First-principles data

Task: estimate the PBEsol (partly with r2SCAN force constants) + T-matrix result for a Fe(Zn) center in ZnInGaO4 (R3m) (ordered structure, charge state +2, 4 unpaired electrons) (remark: not checked against measurements; the defect's scattering is probably a little low; a charged defect's resonance can depend on the cell's size; leaves out scattering by the defect's spin or reorientation; the real, disordered material conducts heat much less well).
Answer: ν_res, lowest resonant scattering frequency of phonons, sharp or broad, from phase shifts 2.0 THz

Q: What does RPBE//rev-vdW-DF2 give for the reaction SiH2Cl2* → SiHCl2* + H* on Si-terminated CoSi2(111) precovered with 1.8 PF3 per nm² (1.12 nm² cell) (remark: the clean surface's value is doubtful)?
A: The ETS(covered) − ETS(clean), both relative to the gas phase is 0.27 eV.

Q: What does PBE0-D3(BJ)/SMD//B3LYP-D4 give for the aqueous cleavage of the Si-O bond of Si(OH)3-OGe(OH)3 (a cluster model of SiGe's oxide) by HF with HCl (3 extra explicit H2O, [preassociated etchant] = 1 M, associative mechanism) (remark: this method missed its lab check)?
A: The effective activation Gibbs energy at 25 °C (maximum rise above the lowest preceding minimum, reactants included) is 55.2 kJ/mol and the log10 of the pseudo-first-order Eyring rate constant per bond in s⁻¹ at 25 °C and 1 mol/L preassociated etchant is 3.1.

Q: What does DFT (PBEsol) give for Mn substituting for Si at the coincidence interface of tetragonal MoSi2(110) with Ti-terminated TiN(111) (A = 0.71 nm² per solute, coincidence lattice of 4:9 surface meshes, azimuthal rotation 0.1°, TiN strained by 0.9% and 0.6%) (remark: the same calculation in r2SCAN missed its lab check; an idealized interface, with no sites tried inside the TiN; the conductor would break within itself first)?
A: The Rice-Wang change in cleavage work per impurity atom (negative when embrittling), impurity left on the TiN side of the cleaved interface is 1.35 eV.

Q: What does DD-PBE0 on HSE06 geometries give for the complex formed by a substitutional gold atom and a vanadium interstitial in diamond cubic Si (charge +1, spin 1/2, about C2v symmetry, nucleus: V with 9 Si at 2.43 to 2.77 Å and 1 Au at 2.75 Å, part of the defect and with the most spin) (remark: not checked against measurements; the ground state is unsure; may be spin-contaminated)?
A: The ⁵¹V quadrupolar coupling constant is 3.63 MHz.

Task: estimate the r2SCAN molecular dynamics result for the recoil ejection of HfBr2 from the surface of rearranged form of bare monoclinic HfO2(001), then modified (O replaced by 2 Br: 2.8 per nm²) (kick along the outward normal to the group HfBr2 as a whole with ligands that it shared with its neighbours, which has 3 Hf-O and 2 Br-Hf bonds to the surface and whose Hf lies 2.47 Å below the highest atom, 1.06 nm² cell at 0 K, one trajectory after a recoil of 11.77 eV, the departing fragment being the kicked atoms with any ligands that hung on them, less any that have broken away) (remark: may be off, as the trajectory didn't conserve energy well).
Answer: sum of the atomic-sphere magnetic moments of the departing fragment at 20.04 fs 0.00 Bohr magnetons, sum of the atomic-sphere magnetic moments of the departing fragment at 44.04 fs 0.00 Bohr magnetons, sum of the atomic-sphere magnetic moments of the departing fragment at 71.04 fs 0.00 Bohr magnetons, sum of the atomic-sphere magnetic moments of the departing fragment at 104.04 fs 0.00 Bohr magnetons, sum of the atomic-sphere magnetic moments of the departing fragment at 146.04 fs 0.00 Bohr magnetons and sum of the atomic-sphere magnetic moments of the departing fragment at 203.04 fs 0.00 Bohr magnetons

Q: What does harmonic transition-state theory on r2SCAN+rVV10//rev-vdW-DF2 give for the decomposition of surface-bound SiH4 to surface-bound SiH3 and H on Mo(321) with 5.4 coadsorbed Si atoms per nm² (supercell area of 1.11 nm²) (remark: the same calculation in rev-vdW-DF2 missed its lab check on clean surfaces' barriers; an adsorbed state may be short-lived)?
A: The log₁₀(k_−1/s⁻¹), reverse step, per site with θ = 1 for each reacting adsorbate, T = 300 °C is 3.8.

Q: What does optB88-vdW//rev-vdW-DF2 give for atomic aluminum overlayer on the rhodium (100) surface (supercell area of 1.16 nm²) (remark: not checked against measurements)?
A: The integral formation energy per adsorbate at 12.0 nm⁻², Al(s) reference is -1.50 eV and the integral formation energy per adsorbate at 13.8 nm⁻², Al(s) reference is -1.38 eV.

Q: What does r2SCAN+rVV10 give for the band of the rock of CH2 bonded to two C (the lower in wavenumber of 2 such; one mode per cell) at the reacting site after the step Ru(chd)(CO)3 → Ru(chd)(CO)2* + CO (chd = 1,3-cyclohexadiene) on surface-hydroxylated α-Al2O3(0001) with bridge-bonded OH at an areal density of 15.3 nm⁻² (1.4 nm² surface cell) (remark: not checked against measurements; the product may have lower forms)?
A: The IR intensity per cell with the field normal to the surface is 0.4 km/mol.

Q: What does ωB97M-V/C-PCM//B3LYP-D4 give for the breaking of the Si–C bond in Si(OH)2F-CH2SiH3 (model cluster for SiC or SiCO) by aqueous H3PO4 (3 additional explicit water molecules, 1 M etchant, associative mechanism) (remark: this method missed its lab check)?
A: The G_rel of the reactant complex (RC) at 25 °C, with the infinitely separated reactants set to zero is 24.8 kJ/mol, the first transition-state free energy referenced to the reactants at infinite separation (silicon–oxygen bond formation, 25 °C) is 35.7 kJ/mol, the G(adduct intermediate) − G(separated reactants) at 25 °C is 34.6 kJ/mol, the TS2 free energy relative to the reactants at infinite separation (Si-C breaking, transfer of 2 H, T = 25 °C) is 159.8 kJ/mol and the Gibbs free energy change from the separated reactants to the product complex at 25 °C is -56.9 kJ/mol.

Q: What does r2SCAN+rVV10 give for the reaction Si-N + H2 → Si-H + H-N of one molecule with one Si-N bond in amorphous Si4O5N2 (at one 1.74 Å bond picked as typical, with the attacked Si bonded to 2 O and 2 N, and the leaving N to 3 Si at angles of 115° and 126° to the bond) (remark: a learned potential made the glass; the highest of 3 saddles; rough, as the saddle's unstable mode wasn't resolved)?
A: The zero-point energy (ZPE) contribution to the transition state energy, referenced to the isolated molecule and the empty glass is 0.23 eV.

Task: estimate the DD-PBE0 on HSE06 geometries result for the Li(Mg)–H(i) center in MgO (Fm-3m) (charge -1, spin 1/2, about C3v symmetry, nucleus: Mg with 6 O at 1.98 to 2.12 Å, 3.62 Å from the atom with the most spin, mean of 3 alike) (remark: this charge is never the stable one).
Answer: ²⁵Mg quadrupolar coupling constant CQ -6.90 MHz and local spin population from Voronoi analysis 0.005 electrons